[PBE0-D3(BJ)//ωB97X-D3(BJ)] gaseous ZrHF⁻, doublet, anion of: fluorohydridozirconium: quartet–doublet electronic energy gap (E_Q − E_D) = 0.12 eV
[ωB97M-V//ωB97X-D3(BJ)] gaseous RuF2Cl2⁺, doublet, cation of: dichlorodifluororuthenium: quartet–doublet electronic energy gap (E_Q − E_D) = 0.21 eV